DFT results

| crystal | space group | system | method | result |
|---|---|---|---|---|
| monoclinic AlF3 (aluminum trifluoride) | P21/m, no. 11 | - | DFT-r2SCAN | magnetic moment 0.00 Bohr magnetons per atom |
| triclinic LiSr2Mg2AlN4 | P1, no. 1 | - | DFT-r2SCAN | computed energy band gap 2.37 eV |
| epsilon-dititanium nitride (111) surface | - | - | DFT-r2SCAN | electron work function 4.17 eV |
| TiSi39C40 | Pm | (010) surface, slab: large | RPBE | E_ad of C using RPBE 2.44 eV |
| cubic PdAsP | P213, no. 198 | - | DFT-r2SCAN | formation energy from the elements -0.37 eV atom⁻¹ |
| monoclinic Ca2BiAlO6 | P21/c, no. 14 | - | r2SCAN+rVV10 | shear modulus 89 GPa; modulus of elasticity in tension 225 GPa |
| Mg4NiTe4 | P-43m | - | r2SCAN+rVV10 | magnetic moment 0.00 Bohr magnetons per atom |
| tetragonal La3CuON2 | P4/mmm, no. 123 | - | DFT-r2SCAN | formation energy from the elements -1.71 eV atom⁻¹ |